When HgZnTe2 in P63mc is calculated with Stillinger-Weber (force field), the shear modulus (Hill average) is 17.08 GPa, the Young's modulus (Hill average) is 45.81 GPa, the elastic constant C11 is 77.63 GPa, the elastic constant C12 is 38.72 GPa, the elastic constant C13 is 32.90 GPa and the elastic constant C33 is 69.34 GPa.
We ran SevenNet-l3i5 (machine-learned potential) on CuHg2GaS4 in Ama2 and found that its shear modulus (Hill average) is 19.78 GPa, its Young's modulus (Hill average) is 53.48 GPa, its highest zone-centre vibration of the computed cell is 321.7 cm⁻¹, its energy relative to the I-4 order is 18.43 meV/atom, its Poisson's ratio (Hill average) is 0.352 and its longitudinal speed of sound in a polycrystal is 3.787 km/s.
We ran r2SCAN on cubic NaBaHgSb in F-43m, #216 and found that its shear modulus (Hill average) is 10.52 GPa, its Young's modulus (Hill average) is 27.98 GPa, its elastic constant C11 is 49.53 GPa, its elastic constant C12 is 16.52 GPa and its elastic constant C44 is 7.71 GPa.
We ran MACE-MPA-0 (machine-learned potential) on cubic TiTaNbCo in F-43m, #216 (cell parameters taken from TiTaMoCo) and found that its shear modulus (Hill average) is 62.93 GPa, its Young's modulus (Hill average) is 174.8 GPa, its elastic constant C11 is 378.0 GPa, its elastic constant C12 is 203.2 GPa, its elastic constant C44 is 50.39 GPa and its Poisson's ratio (Hill average) is 0.389.
We ran PET-MAD-S 1.6 (machine-learned potential) on trigonal Mg5ZnSe3Te3 in P3m1, #156 and found that its shear modulus (Hill average) is 14.60 GPa, its Young's modulus (Hill average) is 39.31 GPa, its elastic constant C11 is 66.14 GPa, its elastic constant C12 is 33.28 GPa, its elastic constant C13 is 28.30 GPa and its elastic constant C33 is 72.39 GPa.
When tetragonal niobium(II) sulfide in I4_1md, #109 is calculated with MACE-MPA-0 (machine-learned potential), the shear modulus (Hill average) is 87.80 GPa, the Young's modulus (Hill average) is 238.6 GPa, the elastic constant C11 is 423.1 GPa, the elastic constant C12 is 251.3 GPa, the elastic constant C13 is 213.8 GPa and the elastic constant C33 is 352.8 GPa.
We ran PET-OMat-S (machine-learned potential) on tetragonal La5Cd2Sn in I4/mcm, #140 and found that its shear modulus (Hill average) is 16.93 GPa, its Young's modulus (Hill average) is 44.18 GPa, its elastic constant C11 is 58.18 GPa, its elastic constant C12 is 23.97 GPa, its elastic constant C13 is 30.93 GPa and its elastic constant C33 is 50.82 GPa.
When CsNa2Sb in Fm-3m is calculated with MACE-MPA-0 (machine-learned potential), the shear modulus (Hill average) is 5.12 GPa, the Young's modulus (Hill average) is 13.90 GPa, the elastic constant C11 is 32.19 GPa, the elastic constant C12 is 8.40 GPa, the elastic constant C44 is 2.67 GPa and the Poisson's ratio (Hill average) is 0.358.
We ran PBEsol on monoclinic LuBiO4 in P2_1/c, #14 and found that its shear modulus (Hill average) is 46.65 GPa, its Young's modulus (Hill average) is 123.1 GPa, its Poisson's ratio (Hill average) is 0.319, its longitudinal speed of sound in a polycrystal is 4.281 km/s and its transverse speed of sound in a polycrystal is 2.206 km/s.
When AlGa3Se4Te2 in Cm is calculated with PET-OMAD-S+D3(BJ) (machine-learned potential), the shear modulus (Hill average) is 23.18 GPa, the Young's modulus (Hill average) is 57.33 GPa, the Poisson's ratio (Hill average) is 0.237, the longitudinal speed of sound in a polycrystal is 3.550 km/s, the transverse speed of sound in a polycrystal is 2.085 km/s and the elastic Debye temperature is 234.9 K.
When CuHgTlTe3 in Cm (on the lattice of CuHgInTe3) is calculated with PBEsol, the shear modulus (Hill average) is 15.56 GPa, the Young's modulus (Hill average) is 42.26 GPa, the Poisson's ratio (Hill average) is 0.358, the longitudinal speed of sound in a polycrystal is 3.048 km/s, the transverse speed of sound in a polycrystal is 1.434 km/s and the elastic Debye temperature is 152.7 K.
When tetragonal La2MnIr4As3 in P-4m2, #115 is calculated with SevenNet-l3i5 (machine-learned potential) (remark: not the ground state), the shear modulus (Hill average) is 35.35 GPa, the Young's modulus (Hill average) is 97.20 GPa, the elastic constant C11 is 168.9 GPa, the elastic constant C12 is 103.3 GPa, the elastic constant C13 is 110.8 GPa and the elastic constant C33 is 177.5 GPa.
When hexagonal Ba3Mg3In2Ga in P-62m, #189 is calculated with PBEsol, the shear modulus (Hill average) is 14.87 GPa, the Young's modulus (Hill average) is 38.02 GPa, the elastic constant C11 is 41.88 GPa, the elastic constant C12 is 17.43 GPa, the elastic constant C13 is 23.19 GPa and the elastic constant C33 is 48.32 GPa.
When tetragonal KMg4Bi3 in P4/mmm, #123 is calculated with PET-OMat-S (machine-learned potential), the shear modulus (Hill average) is 7.11 GPa, the Young's modulus (Hill average) is 19.05 GPa, the elastic constant C11 is 45.10 GPa, the elastic constant C12 is 9.02 GPa, the elastic constant C13 is 10.61 GPa and the elastic constant C33 is 30.33 GPa.
We ran SevenNet-l3i5 (machine-learned potential) on tetragonal ZrPd8 in I4/mmm, #139 and found that its shear modulus (Hill average) is 52.71 GPa, its Young's modulus (Hill average) is 143.5 GPa, its elastic constant C11 is 258.3 GPa, its elastic constant C12 is 104.8 GPa, its elastic constant C13 is 153.0 GPa and its elastic constant C33 is 216.1 GPa.
When LiVPtHg in F-43m is calculated with PET-OMat-S+D3(BJ) (machine-learned potential), the shear modulus (Hill average) is 23.41 GPa, the Young's modulus (Hill average) is 66.64 GPa, the elastic constant C11 is 156.0 GPa, the elastic constant C12 is 138.7 GPa, the elastic constant C44 is 44.38 GPa and the Poisson's ratio (Hill average) is 0.423.
When tetragonal Sc3PtMn2 in P4/mmm, #123 is calculated with MACE-MPA-0 (machine-learned potential), the shear modulus (Hill average) is 41.58 GPa, the Young's modulus (Hill average) is 105.7 GPa, the elastic constant C11 is 114.4 GPa, the elastic constant C12 is 62.68 GPa, the elastic constant C13 is 55.24 GPa and the elastic constant C33 is 115.5 GPa.
When Pb4SnSe2Te3 in R-3m is calculated with PET-OMat-S (machine-learned potential), the shear modulus (Hill average) is 19.37 GPa, the Young's modulus (Hill average) is 50.04 GPa, the elastic constant C11 is 65.43 GPa, the elastic constant C12 is 23.71 GPa, the elastic constant C13 is 32.46 GPa and the elastic constant C33 is 52.97 GPa.
We ran r2SCAN on cubic PaRu2In in Fm-3m, #225 and found that its shear modulus (Hill average) is 37.17 GPa, its Young's modulus (Hill average) is 104.5 GPa, its elastic constant C11 is 238.3 GPa, its elastic constant C12 is 156.0 GPa, its elastic constant C44 is 34.71 GPa and its Poisson's ratio (Hill average) is 0.405.
When Sc6Zn6In2Sn in C2/m is calculated with SevenNet-l3i5 (machine-learned potential), the shear modulus (Hill average) is 27.21 GPa, the Young's modulus (Hill average) is 72.76 GPa, the Poisson's ratio (Hill average) is 0.337, the longitudinal speed of sound in a polycrystal is 4.370 km/s, the transverse speed of sound in a polycrystal is 2.167 km/s and the elastic Debye temperature is 269.9 K.
When TiMo2Si2C5 in P3m1 is calculated with PET-OMAD-S (machine-learned potential), the shear modulus (Hill average) is 54.49 GPa, the Young's modulus (Hill average) is 150.4 GPa, the elastic constant C11 is 327.5 GPa, the elastic constant C12 is 143.1 GPa, the elastic constant C13 is 136.2 GPa and the elastic constant C33 is 409.0 GPa.
We ran EAM (force field) on monoclinic Co6PtNi in C2/m, #12 and found that its shear modulus (Hill average) is 59.00 GPa, its Young's modulus (Hill average) is 159.8 GPa, its Poisson's ratio (Hill average) is 0.354, its longitudinal speed of sound in a polycrystal is 4.867 km/s, its transverse speed of sound in a polycrystal is 2.314 km/s and its elastic Debye temperature is 343.9 K.
We ran MACE-MPA-0 (machine-learned potential) on orthorhombic Pd6CoAl2 in Fmmm, #69 (remark: not the ground state) and found that its shear modulus (Hill average) is 51.34 GPa, its Young's modulus (Hill average) is 138.5 GPa, its Poisson's ratio (Hill average) is 0.349, its longitudinal speed of sound in a polycrystal is 4.827 km/s, its transverse speed of sound in a polycrystal is 2.325 km/s and its elastic Debye temperature is 318.4 K.
We ran PET-MAD-S 1.6 (machine-learned potential) on 2H-InAgO2 in P63/mmc and found that its shear modulus (Hill average) is 27.30 GPa, its Young's modulus (Hill average) is 76.08 GPa, its elastic constant C11 is 172.0 GPa, its elastic constant C12 is 70.06 GPa, its elastic constant C13 is 81.57 GPa and its elastic constant C33 is 296.5 GPa.